DFT results

r2SCAN+rVV10 run on BaSrZnS3 [Pnma, No. 62] finished: modulus of the strontium nuclear quadrupole coupling e²Qq/h = 16.4 MHz, Sr NQR frequency ν_NQR (highest line) = 2.64 MHz, V_zz(Zn) = -1.99 ×10²¹ V/m², asymmetry parameter of the electric field gradient at Zn = 0.17, modulus of the zinc nuclear quadrupole coupling e²Qq/h = 5.87 MHz, Zn NQR frequency ν_NQR (highest line) = 1.75 MHz
r2SCAN+U run on MnScPaO6 [P312, No. 149] finished: modulus of the scandium nuclear quadrupole coupling e²Qq/h = 11.6 MHz, Sc NQR frequency ν_NQR (highest line) = 2.49 MHz, V_zz(O) = 6.97 ×10²¹ V/m², asymmetry parameter of the electric field gradient at O = 0.39, modulus of the oxygen nuclear quadrupole coupling e²Qq/h = 4.31 MHz, O NQR frequency ν_NQR (highest line) = 1.26 MHz